Calculations on GaInO3 [Cm, No. 8] (+2% uniaxial strain along [010]) with DFT-PBE yield an electron effective mass of 0.18 electron masses.
With mBJ, we obtain for sodium alanate (NaAlH4) [P42/nmc, No. 137] an electron effective mass of 0.77 electron masses.
With rev-vdW-DF2, we obtain for Ge2BiSb3Te8 [Pm, No. 6] (remark: doubtful: the gap is so narrow that the bands may be inverted) an electron effective mass of 0.12 electron masses.
Calculations on Li8PbO6 [R-3] (at 2.5 GPa) with DFT-PBEsol yield an electron effective mass of 0.70 electron masses.
Calculations on Al3InP2As2 [R3m, No. 160] (at 1 GPa) with PBE+D3 yield an electron effective mass of 0.34 electron masses.
Calculations on PtK2C2 [P-3m1, No. 164] with optB88-vdW yield an electron effective mass of 0.26 electron masses.
Calculations on ZrAlScO5 [Amm2, No. 38] (at 6 GPa) with DFT-r2SCAN (remark: doubtful) yield an electron effective mass of 2.72 electron masses.
With DFT (LDA), we obtain for bismuth antimonate (BiSbO4) [Cmmm, No. 65] (+1.6% biaxial strain in the (001) plane) an electron effective mass of 0.36 electron masses.